crystal & symmetry & system & method & remark & result \\
\hline
ordered ZnSe0.25S0.75 & P-43m & W on the Zn site, ordered alloy, elemental reference states for all atomic chemical potentials & HSE06 & a hybrid suits this metal reservoir poorly; not checked against measurements & defect formation energy with E_F halfway between the VBM and CBM 4.15 eV; lowest-formation-energy charge state at midgap 1 e; defect formation energy ΔH_D,q (q = +2, E_F = E_V) 1.20 eV; defect formation energy ΔH_D,q (q = +1, E_F = E_V) 2.63 eV; defect formation energy ΔH_D,q (q = 0, E_F = E_V) 4.70 eV; defect formation energy ΔH_D,q (q = -1, E_F = E_V) 7.65 eV \\
ordered Mg0.125Zn0.875Se & F-43m & Bi on the Zn site, chemically ordered alloy, 4b position with a first shell of 4 Se at a mean radius of 2.47 Å, each μ fixed at its elemental-phase value & rev-vdW-DF2 with HSE06 band edges & not checked against measurements & defect formation energy with E_F halfway between the VBM and CBM 1.94 eV; lowest-formation-energy charge state at midgap 1 e \\
cubic gallium antimonide & - & Pd interstitial, using elemental reference phases for the atomic chemical potentials & r2SCAN+rVV10 with HSE06 band edges & an unsure finite-size correction; a lower state may be missing; not checked against measurements & defect formation energy with E_F halfway between the VBM and CBM 0.59 eV; lowest-formation-energy charge state at midgap 0.00 e \\
ordered In0.5Al0.5P & P-4m2 & Zn on the Al site, using elemental reference phases for the atomic chemical potentials & rev-vdW-DF2 with HSE06 band edges & not checked against measurements & defect formation energy with E_F halfway between the VBM and CBM 0.82 eV; lowest-formation-energy charge state at midgap -1 e \\